- Na2Li4Mg10O13 [R-3m]: r²SCAN+rVV10 magnetic moment 0.00 μB per atom
- CoZn3(11-20) slab [P63/mmc]: r²SCAN+rVV10 surface energy 1.53 J/m²
- Ca4PdO6 [R-3c]: DFT-r2SCAN shear modulus 61 GPa, Young's modulus 156 GPa
- Ca8Ga12O25(O2) [R3m]: DFT-HSE06 formation energy -2.31 eV per atom